Simulation summary

- a-InGaZnO (In:Ga:Zn = 1:1:2), Zn atom (neighbours O at 1.96, 1.98 and 2.03 Å; H at 1.73 Å; nearest metal Ga at 2.75 Å; 1.73 Å from the defect) at interstitial H (charge -1; as H on metal; nearest metals Zn at 1.7 Å, In at 2.0 Å, In at 2.8 Å, Zn at 3.1 Å and Ga at 3.4 Å): DFT-r2SCAN (remark: such values missed their lab check; a learned potential made the glass; usually not the lowest form at this charge) quadrupole coupling C_Q of ⁶⁷Zn -12.8 MHz, field-gradient asymmetry η 0.49
- hydroxylated (-111) surface of monoclinic HfO2 with 2.3 terminal and 2.3 bridging OH groups per nm², surface Hf atom (bonded to 6 O, and to Si of the adsorbate; 1.5 Å below the adsorbate-free surface's top heavy atom) beside intact adsorbed SiH2, areal coverage of 0.76 per square nanometer: r2SCAN+rVV10 shortest bond length Hf-O 2.05 Å, longest bond length Hf-O 2.28 Å, bond length Hf-Si (to the adsorbate) 2.79 Å
- C-type lanthanum oxide, platinum substitutional on lanthanum, Wyckoff position 24d, coordinated by 6 O at an average distance of 2.45 Å: DD-RSH-CAM (remark: this charge state isn't settled) distance from the Pt atom to its nearest neighbour, O (charge +1) 2.09 Å, displacement of the Pt atom from the lattice site (charge +1) 0.12 Å, distance from the Pt atom to its nearest neighbour, O (charge 0) 1.95 Å, displacement of the Pt atom from the lattice site (charge 0) 0.80 Å, distance from the Pt atom to its nearest neighbour, O (charge -1) 2.06 Å, displacement of the Pt atom from the lattice site (charge -1) 1.07 Å
- boron nitride in F-43m, #216, complex formed by interstitial hydrogen and a missing boron atom, charge +1, spin 3/2, about C3v symmetry, nucleus: N with 1 H at 1.03 Å and 3 B at 1.56 Å, 2.78 Å from the atom with the most spin: DD-PBE0 on HSE06 geometries (remark: a state with opposed spins is lower; not HSE06's ground state) isotropic ¹⁴N hyperfine coupling a 1.36 MHz, axial ¹⁴N hyperfine coupling b (A∥ = a + 2b) 1.51 MHz, quadrupole coupling eQVzz/h of ¹⁴N 1.69 MHz, net spin on the atom (in its Voronoi cell) 0.066 electrons
- the reaction AlI* + H* → Al* + HI* on Al/Cu-terminated η2-CuAl(001) (axes b < c < a): r2SCAN+rVV10//rev-vdW-DF2 (remark: this method puts whole depositions too far uphill) reaction energy (each species adsorbed separately) 1.70 eV
- interfacial diffusion of Al at the Mo(110)/TaN(0001) coincidence interface with Ta-terminated WC-type TaN, periodic interface cell with 15:14 surface cells, 0.4° between the lattices, TaN strain 1.4% × -0.7%: RPBE (remark: the same calculation in r2SCAN missed its lab check; an idealized interface) segregation energy from its most stable site in bulk Mo (negative if bound) -0.15 eV
- Si(100)-(2×1) surface with every surface dimer terminated by one I per atom, etch step F(g) → F (on its neighbour Si), with none of the surface's bonds parted (the first reaction of F• near the Si-Si dimer bond of (*Si)2(*SiI)SiI), 1.18 nm² surface cell: r2SCAN+rVV10 (remark: includes the strain of a crowded layer; its electronic state is in doubt; the etchant has already bound at the start; the path was followed in a higher electronic state; the saddle may be that of another motion) zero-point correction to the activation barrier (from the start of the path) -0.04 eV
- a-InGaZnO (In:Ga:Zn = 1:4:1), O atom (bonded to 1 In and 2 Ga; 2.71 Å from the defect) at an O vacancy holding one H (charge +1; as H on metal; the missing O was bonded to 1 In and 2 Ga; nearest metals Ga at 2.1 Å, In at 2.5 Å, Ga at 2.6 Å, Ga at 3.2 Å and Ga at 3.4 Å): DFT-r2SCAN (remark: not checked against measurements; a learned potential made the glass; without the cell's charged background, about 0.2 eV higher per unit of positive charge; with the core hole its sign may differ) initial-state O 1s binding-energy shift (relative to its element's mean in the defect-free film) -0.69 eV, initial-state O 1s binding-energy shift (relative to the same atom without the defect) 0.13 eV
- the intermediate in the aqueous cleavage of the Ge-Si bond of Ge(OH)3-SiH3 (a cluster model of SiGe) by HF2⁻ with NH4⁺, 3 further explicit waters, etchant at 1 mol/L, its parts already together, associative path; at this point: adduct: B3LYP-D4/C-PCM Ge-Si distance (bond to the leaving group) 2.390 Å, Ge-F distance (new bond) 2.026 Å, angle between the new bond and the bond to the leaving group 84 degrees
- a-GaZnO (Ga:Zn = 1:2), O atom (neighbours Ga at 1.86 Å (which has 4 O), Ga at 1.90 Å (5 O), Zn at 1.96 Å (4 O); 3.1 Å from the defect) at an O vacancy holding two H (charge 0; as two H on metals; the missing O was bonded to 4 Zn; nearest metals Zn at 1.6 Å, Zn at 1.8 Å, Zn at 2.3 Å, Zn at 2.6 Å and Zn at 3.4 Å): DFT-r2SCAN (remark: not checked against measurements; a learned potential made the glass; with the core hole its sign may differ) initial-state O 1s binding-energy shift (relative to its element's mean in the defect-free film) -0.54 eV, initial-state O 1s binding-energy shift (relative to the same atom without the defect) -0.56 eV
- one C atom replacing O in the vicinity of the bixbyite-type In2O3(001)/amorphous Al2O3 interface, in the bixbyite In2O3 region, d = 6.2 Å from interface 1: DFT-r2SCAN (remark: one site in one model; a nearby site is lower; a lower state of another sort isn't counted; includes a wider rearrangement of the stack; an unsure charge correction; the same calculation in HSE06 missed its lab check) transition level above valence band of bixbyite In2O3 (+4/+2) 1.62 eV
- bare Ir(111), N atom (bonded to 2 C and Zr, and to Ir of the surface; one of 2 alike) of intact adsorbed Zr(NEtMe)4, coverage 0.63 per nm²: r2SCAN ΔSCF on r2SCAN+rVV10 geometries (remark: not checked against measurements) core-level N 1s binding-energy shift (relative to N bonded to 2 C and Zr in gaseous Zr(NEtMe)4, after adding the adsorbate-free surface's work function) 0.71 eV, initial-state part of the N 1s shift (relative to N bonded to 2 C and Zr in gaseous Zr(NEtMe)4, after adding the adsorbate-free surface's work function) 3.05 eV, final-state (screening) part of the N 1s shift (relative to N bonded to 2 C and Zr in gaseous Zr(NEtMe)4, after adding the adsorbate-free surface's work function) -2.34 eV
- RuOF4(a) → RuOF3(a) + F(a) on the Ru(0001) surface with a preadsorbed zinc density of 15.7 atoms/nm², surface cell area 1.02 nm²: rev-vdW-DF2 (remark: this method missed its lab check on clean surfaces' barriers; the barrier may be far too high, as the path may not begin at the reactant's lowest pose; it binds differently on the clean surface) energy of the transition state less that on the clean surface, both relative to the gas 2.00 eV
- amorphous Si2N2O surface bearing 1.7 NH2 groups, 3.4 OH groups and 3.4 NH groups per square nanometer, etch step (*N)(*O)2Si(NH2) + HF(g) + NH3(g) → (*O)2SiF(NH2) + *NH + NH3(g) (HF breaking the Si-N back bond, with NH3 as the proton's relay), reacting Si: initial d(Si-O) = 1.63, 1.64 Å, d(Si-N) = 1.71, 1.72 Å, 1.72 Å bond broken, 1.18 nm² supercell: transition-state theory on RPBE//r2SCAN+rVV10 (remark: r2SCAN+rVV10 missed its lab check on barriers; a higher saddle may lie on the way; a proton is already shared or passed in the adsorbed state; its edge-sharing tetrahedra may be unusually reactive; one patch of a glass that a learned potential made; one site of one small amorphous model; other bonds change too; the surface is metastable, as it has a lower form) log10 of the rate constant of crossing the barrier in s⁻¹ (from the adsorbed state, 25 °C) -9.5, log10 of the rate constant of crossing the barrier in s⁻¹ (from the adsorbed state, 250 °C) 0.4, log10 of the rate constant of crossing the barrier in s⁻¹ (from the adsorbed state, 600 °C) 5.8
- gas-phase dissociation Ga(dmae)⁺ → Ga + dmae⁺ (rearranged), dmae: 2-dimethylaminoethoxo: ωB97M-V//ωB97X-D3(BJ) (remark: not checked against measurements) dissociation energy at 0 K 1.49 eV
- a single Pt adatom at an A step (with a square microfacet) of Al(111): r2SCAN+rVV10 (remark: this method missed its lab check on metal adatoms; the adatom is metastable, as it's lower once it enters or rearranges the surface) adsorption energy at the step's foot, from the free atom (negative if bound) -7.663 eV
- fluorinated monoclinic ZrO2(-111), with 18.0 F per nm², reaction Zr(TMEDA)* + 4 F* → Zr vacancy + ZrF4(TMEDA)(g) (TMEDA = tetramethylethylenediamine) at a top Zr atom (originally bonded to 6 F; already out on the surface, 6.4 Å from its lattice site), in a rebuilt form of the surface, 1.33 nm² cell: r2SCAN+rVV10 (remark: not checked against measurements; the surface has many rebuilt forms, and lower ones may exist; the surface is metastable, as it has a lower form) desorption energy of the etch product 3.25 eV
- β-Si3N4 in P63/m, P on N's site, 6h N site, charge -2, P relaxed off the site, no free-carrier scattering, averaged over directions: PBEsol (partly with r2SCAN force constants) + T-matrix and Boltzmann transport (remark: the same calculation in r2SCAN missed its lab check on dopants that give free carriers; the defect's scattering is probably a little low; this method makes the pure crystal's conductivity far too high) lattice thermal conductivity at 300 K (1e17 defects/cm³) 162 W/(m K), lattice thermal conductivity at 300 K (1e18 defects/cm³) 158 W/(m K), lattice thermal conductivity at 300 K (1e19 defects/cm³) 131 W/(m K), lattice thermal conductivity at 300 K (1e20 defects/cm³) 66.8 W/(m K), lattice thermal conductivity at 300 K (1e21 defects/cm³) 26.7 W/(m K)
- Pca2_1 ZrO2 (100) slab in vacuum (6 cation layers), polar axis c, bare 1×2 supercell (51 Å²), 1 La_Zr and 1 F_O in the outermost cation layer: r2SCAN+rVV10 (remark: not checked against measurements; the doped film is only metastable) solution energy (taking up hexagonal La2O3 and HF and giving off monoclinic ZrO2 and H2O) -2.431 eV per La, change on doping in the vacuum-level step (face near the dopants minus far face) -0.79 eV
- vanadium disilicide in P6_222, #180, C40 crystal, stretched in the [2-1-10] direction, cell otherwise free to relax: DFT-r2SCAN (remark: run without spin, though a magnetic state lies lower at the highest stress) transverse strain (perpendicular to the load and to [0001], at 15% tensile strain) -0.7 %, transverse strain (perpendicular to the load and to [0001], at 17.5% tensile strain) -0.8 %, transverse strain (perpendicular to the load and to [0001], at 20% tensile strain) -0.7 %, transverse strain (perpendicular to the load and to [0001], at 22.5% tensile strain) -0.6 %
- fluorinated bixbyite Y2O3(111), with 3.1 F per nm², reaction Y* + 3 F* + TMEDA(g) → Y vacancy + YF3(TMEDA)(g) (TMEDA = tetramethylethylenediamine) at a top Y atom (originally bonded to 3 O and 3 F), 1.94 nm² cell: rev-vdW-DF2//r2SCAN+rVV10 (remark: not checked against measurements) overall reaction energy per atom removed 5.73 eV
- V_O defect in the vicinity of the interface between a-Al2O3 and the (11-20) surface of ZnO, 0.6 Å into ZnO from interface no. 2, site having 1 Al and 3 Zn atoms as bonding partners: HISS (remark: one site in one model; a metastable level in HSE06; the same calculation in HSE06 missed its lab check) transition level above valence band of ZnO (+2/+1) 3.35 eV, transition level above valence band of ZnO (+1/0) 2.96 eV
- molybdenum disilicide in I4/mmm, #139, anti-site disordering, Bragg–Williams S = 0.90 (1 perfect order, 0 complete disorder), ferromagnetic initial moments, no thermal vibrations, orientationally averaged: PBEsol + Kubo-Greenwood (remark: not checked against measurements; the true value may be far higher, owing to localization; the host has few or slow carriers, so it may be off severalfold; relaxed without spin) residual resistivity of one spin channel alone (spin parallel to the starting moments) 850 μΩ cm, residual resistivity of one spin channel alone (spin antiparallel to the starting moments) 850 μΩ cm
- a-InGaO (In:Ga = 2:1), O atom (bonded to 2 In and 2 Ga; 3.90 Å from the defect) at an O vacancy holding one H (charge -1; as H on metal; the missing O was bonded to 1 In and 2 Ga; nearest metals In at 1.7 Å, Ga at 1.9 Å, Ga at 2.4 Å, In at 3.2 Å and Ga at 3.4 Å): DFT-r2SCAN (remark: not checked against measurements; a learned potential made the glass; it may ionize in a larger cell; metals trap two of the electrons, and in HSE06 such forms are almost never as stable as charge +1; without the cell's charged background, about 0.2 eV higher per unit of positive charge; with the core hole its sign may differ) initial-state O 1s binding-energy shift (relative to its element's mean in the defect-free film) 0.61 eV, initial-state O 1s binding-energy shift (relative to the same atom without the defect) -0.26 eV